## BiPd$_2$(10$\bar{1}$0) surface (P$\bar{6}$2m, hexagonal), 6.7 Å film
HSEsol results
calculated VBM–CBM gap: 0.00 eV
measured: bulk BiPd2 (B8_1, P63/mmc): band gap = 0 eV (a metal, no gap)

## Ti5Co6Ni (Immm), (001) surface, 5.9 Å film
HSE results
calculated VBM–CBM gap: 0.00 eV

## Co$_4$YBaP$_4$(101) surface (P4/mmm, tetragonal), 7.0 Å film
HSE results
calculated VBM–CBM gap: 0.00 eV

## AuCa$_6$Sb$_2$, (10$\bar{1}$0)-oriented film, about 14 Å thick (on the ordered crystal's own axes), with La for the outermost Ca
r²SCAN results
calculated VBM–CBM gap: 0.00 eV

## VTi$_2$Se$_6$ (C2/m, monoclinic)
HSE06+D3(BJ) results
calculated VBM–CBM gap: 0.00 eV

## Sc$_3$Se$_2$S(100) surface (Immm, orthorhombic), 9.4 Å film
HSE results
calculated VBM–CBM gap: 0.00 eV

## Zn$_4$Ca$_3$ (Immm, orthorhombic)
TM results
calculated VBM–CBM gap: 0.00 eV

## RuMgO$_4$ (P2/c, monoclinic)
HSE results
calculated VBM–CBM gap: 0.00 eV

## CuCo2As2O8 (P-1)
HSE results
calculated VBM–CBM gap: 3.01 eV

## Sb3AsS6 (Pmc21)
LDA results
calculated VBM–CBM gap: 0.80 eV

## PdBi$_2$(110) surface (Fm$\bar{3}$m, cubic), 9.5 Å film
r²SCAN+SOC results
calculated VBM–CBM gap: 0.00 eV
measured: bulk PdBi2 (phase not stated): band gap = 0 eV (a metal, no gap)

## Cu2ZnGeSe3Te (Cm)
HSE results
calculated VBM–CBM gap: 0.67 eV

## AlGaSc$_4$N$_2$(11$\bar{2}$0) surface (P$\bar{6}$m2, hexagonal), 8.0 Å film
HISS results
calculated VBM–CBM gap: 0.00 eV

## Co$_4$RuFeSc$_2$C$_2$ (I4/mmm, tetragonal)
GGA-PBEsol results
calculated VBM–CBM gap: 0.00 eV

## ScKSeTe (R3m, rhombohedral)
HSE03 results
calculated VBM–CBM gap: 1.51 eV

## Zn$_5$Ag$_4$Pd(110) surface (P4/mmm, tetragonal), 8.8 Å film
HSE results
calculated VBM–CBM gap: 0.00 eV

## HfMgSb (P4/nmm, tetragonal)
r²SCAN+SOC results
calculated VBM–CBM gap: 0.00 eV

## Al$_3$TiHf$_2$(10$\bar{1}$0) surface (P6$_3$/mmc, hexagonal), 13.9 Å film
HSE results
calculated VBM–CBM gap: 0.00 eV

## AgSrBa$_2$(100) surface (Pnma, orthorhombic), 4.2 Å film
r²SCAN results
calculated VBM–CBM gap: 0.00 eV

## Ca4Mg2As2BiSb (Cm)
HSE results
calculated VBM–CBM gap: 1.52 eV

## Cu$_2$ScSi(001) surface (Cmcm, orthorhombic), 6.3 Å film
HISS results
calculated VBM–CBM gap: 0.00 eV

## SnNiPdTi(110) surface (F$\bar{4}$3m, cubic), 6.6 Å film
r²SCAN+rVV10 results
calculated VBM–CBM gap: 0.00 eV

## TlLi$_2$Cl$_3$ (P$\bar{4}$m2, tetragonal)
HSE results
calculated VBM–CBM gap: 4.82 eV

## LaTl5Te4 (C2/m), (110) surface, 8.9 Å film
HSE results
calculated VBM–CBM gap: 1.68 eV

## Ru2Si (C2/m), (100) surface, 14.6 Å film
HSE results
calculated VBM–CBM gap: 0.00 eV

## SnCo$_2$Sc (P4/mmm, tetragonal)
LDA results
calculated VBM–CBM gap: 0.00 eV

## Zr2Hf2S6TeSe (Cm)
LDA results
calculated VBM–CBM gap: 0.00 eV

## In5NAsP2Sb (Pm)
MGGAC results
calculated VBM–CBM gap: 0.00 eV

## SrGeV$_2$O$_8$(100) surface (C2/m, monoclinic), 8.4 Å film
HSEsol results
calculated VBM–CBM gap: 2.44 eV

## Sn$_2$Ni$_3$Sb(110) surface (Cmcm, orthorhombic), 11.8 Å film
HSE results
calculated VBM–CBM gap: 0.00 eV

## Mo$_8$WTa$_2$(001) surface (C2/m, monoclinic), 6.8 Å film
HSE results
calculated VBM–CBM gap: 0.00 eV

## AgMgSr$_6$, (100)-oriented film, about 9 Å thick ({110} on the underlying tetragonal axes), with Zn for the outermost Mg
r²SCAN results
calculated VBM–CBM gap: 0.00 eV